## InAlO3 (C2/m)
HSE06@PBE results
calculated direct band gap: 3.575 eV

## WMoS4, sheet
HSE06@PBE results
calculated direct band gap: 2.393 eV

## Sn2S3Se (Imm2), +2.4% uniaxial strain along [100], other dimensions held
HSE06@PBE results
calculated direct band gap: 1.646 eV

## SnGeC2 (Cm)
HSE06@PBE results
calculated direct band gap: 2.814 eV

## Be3CdO4 (Amm2), on the lattice of Be3CuO4
HSEsol results
calculated direct band gap: 4.010 eV

## ScInGa2O6 (P-3m1), -3% biaxial strain in the (10-10) plane
GW (G0W0@PBE) results
calculated direct band gap: 4.072 eV

## InBN2 (P-4m2)
GW (G0W0@PBEsol) results
calculated direct band gap: 1.384 eV

## InAlSb2 (R3m), at 2 GPa
LAK results
calculated direct band gap: 1.127 eV

## cubic perovskite KMgF3 (Pm-3m)
PBE0@PBE results
calculated direct band gap: 10.27 eV

## AsTaO4 (Cmmm)
DFT (LDA) results
calculated direct band gap: 1.057 eV

## LiLu4AlSe8 (F-43m)
HSE06@PBE results
calculated direct band gap: 1.468 eV

## In8SeSTe6 (Cmm2)
HSE03 results
calculated direct band gap: 0.240 eV

## Sc2Ge2Se5 (P-3m1)
DFT (LDA) results
calculated direct band gap: 0.626 eV

## LaYN2 (C2/m), +2.25% shear strain between [010] and [001]
DFT (PBEsol) results
remark: doubtful: the gap is so narrow that the bands may be crossed or inverted
calculated direct band gap: 0.096 eV

## Hf2ZrSiO8 (I-4m2)
DFT (PBE) results
calculated direct band gap: 4.170 eV

## HfNiGe (F-43m)
hybrid DFT (HSE06) results
calculated direct band gap: 1.678 eV